Simulation summary

When Co(acac)2 adsorbed on Co/Si-terminated CoSi(100) (acac: acetylacetonate) is calculated with RPBE//rev-vdW-DF2 (remark: the same calculation in rev-vdW-DF2 missed its lab check), the E_ads (negative if bound) is -0.23 eV and the formation energy w.r.t. Co(s) + CH4(g) + H2O(g) + H2(g) is 12.83 eV.

When C2F4 adsorbed on α-cristobalite SiO2(101) with 4.9 single silanols per nm² (coverage 0.61 per nm², intact) is calculated with HSE06-D3//r2SCAN+rVV10 (remark: the same calculation in r2SCAN+rVV10 missed its lab check; at best metastable, as a reacted form is lower in r2SCAN+rVV10), the adsorption energy E_ads (negative = exothermic) is -0.26 eV.

We ran r2SCAN+rVV10 on C2H4 on the bare AlN(10-10) surface (undissociated, 1.08 molecules/nm²) (remark: not checked against measurements) and found that its adsorption energy E_ads (negative = exothermic) is -1.70 eV.

When ZrCl4 on the bare GaN(10-10) surface (undissociated, 1.01 molecules/nm²) is calculated with HSE06-D3//r2SCAN+rVV10 (remark: not checked against measurements), the adsorption energy E_ads (negative = exothermic) is -4.55 eV.

We ran r2SCAN+rVV10 on HNEt2 adsorbed on Ru(0001), with a quarter layer of O in hcp hollows (2×2) (coverage 0.99 per nm², intact) (remark: not checked against measurements) and found that its adsorption energy E_ads (negative = exothermic) is -1.65 eV.

We ran RPA@PBEsol//r2SCAN+rVV10 on NH3 on the clean bixbyite In2O3(111) surface (undissociated, 0.56 molecules/nm²) and found that its adsorption energy E_ads (negative = exothermic) is -0.96 eV.

When SiMe3(OEt) adsorbed on amorphous HfO2 with 6.7 OH per nm² (coverage 0.84 per nm², intact) is calculated with HSE06-D3//r2SCAN+rVV10 (remark: not checked against measurements; one small patch, and a learned potential made the glass), the adsorption energy E_ads (negative = exothermic) is -1.44 eV.

We ran rev-vdW-DF2//r2SCAN+rVV10 on C2H2 adsorbed on amorphous Al2O3 with 7.2 OH per nm² (coverage 0.90 per nm², intact) (remark: not checked against measurements; one small patch, and a learned potential made the glass; the surface is metastable, as it has a lower form; at best metastable, as a reacted form is lower in r2SCAN+rVV10) and found that its adsorption energy E_ads (negative = exothermic) is -0.40 eV.

When SiH4 on unpassivated, bare Mo(110) (undissociated, 0.89 molecules/nm²) is calculated with RPA@PBEsol//r2SCAN+rVV10 (remark: not checked against measurements; partly dissociated, with a bond stretched by over 18%; at best metastable, as a reacted form is lower in r2SCAN+rVV10), the adsorption energy E_ads (negative = exothermic) is -2.28 eV.

When Rh(211) with adsorbed RhCl3 is calculated with RPBE//rev-vdW-DF2 (remark: the same calculation in rev-vdW-DF2 missed its lab check; some starts fell apart, so it may be short-lived), the E_ads (negative if bound) is -4.25 eV and the formation energy relative to Rh(s), HCl(g) and H2(g) is -2.03 eV.

When Pt(111) with adsorbed CH3CH2I is calculated with rev-vdW-DF2 (remark: this method missed its lab check), the E_ads (negative if bound) is -1.21 eV and the formation energy referenced to gas-phase CH4, HI and H2 is 0.02 eV.

We ran rev-vdW-DF2 on PtF6/PtSi(011), Si-terminated, axes b < a < c (remark: this method missed its lab check; some starts fell apart, so it may be short-lived) and found that its E_ads (negative if bound) is -6.41 eV and its formation energy relative to Pt(s), HF(g) and H2(g) is 2.16 eV.

We ran RPBE//rev-vdW-DF2 on MoO2Cl2 adsorbed on Mo/N-terminated β-Mo2N(001) (remark: the same calculation in rev-vdW-DF2 missed its lab check) and found that its E_ads (negative if bound) is -3.59 eV and its formation energy w.r.t. Mo(s) + HCl(g) + H2O(g) + H2(g) is -4.33 eV.

We ran ωB97M-V//r2SCAN+rVV10 on RuCp2 adsorbed on a free monolayer of MoS2 (undissociated, 0.72 molecules/nm²) (remark: not checked against measurements) and found that its adsorption energy E_ads (negative = exothermic) is -0.57 eV.

When BCl3 adsorbed on Si(111), with one H on each top Si atom (coverage 0.87 per nm², intact) is calculated with RPA@PBEsol//r2SCAN+rVV10 (remark: not checked against measurements), the adsorption energy E_ads (negative = exothermic) is -0.21 eV.

We ran rev-vdW-DF2//r2SCAN+rVV10 on NF3/r-TiO2(110) (clean) (undissociated, 0.87 molecules/nm²) (remark: not checked against measurements; depends on the slab's thickness) and found that its adsorption energy E_ads (negative = exothermic) is -0.33 eV.